Computed values

PdTa [P4/nmm] / DFT (PBEsol) / calculated bandgap 0.00 eV
rock-salt MgSe [Fm-3m] / DFT (LDA) / calculated bandgap 1.66 eV; vs experiment: MgSe (zincblende, F-43m): band gap 4.0 eV
ordered W0.5Mo0.5PBr [P3m1] / GW (G₀W₀@HSE06) / calculated bandgap 0.51 eV
ordered Mo0.5W0.5O3 [P3], 2 + 2 superlattice / DD-r2SCANH / calculated bandgap 3.84 eV
PtGeO [Pca2_1] / hybrid DFT (HSE06) / calculated bandgap 1.89 eV
ordered PbSi2.5Ge2.5 [P-1], 2 + 2 superlattice / hybrid DFT (HSE06) / calculated bandgap 0.22 eV
MnB2 [P6/mmm] / hybrid DFT (HSE06) (remark: not the ground state) / calculated bandgap 0.00 eV; vs experiment: band gap 0 eV (a metal, no gap)
LaCmCl6 [P-6] / PBE0-1/3 / calculated bandgap 7.00 eV
ZrTiTe2 [P-6m2], 2 + 2 superlattice / hybrid DFT (HSE06) / calculated bandgap 0.00 eV
VHfSe4 [P-3m1] / PBEsol+DMFT / calculated bandgap 0.00 eV
CdZn2BiSb [P3m1], 3 + 3 superlattice / DFT (r2SCAN) / calculated bandgap 0.00 eV
HfZrN2O [I4mm] / hybrid DFT (HSE06) / calculated bandgap 2.86 eV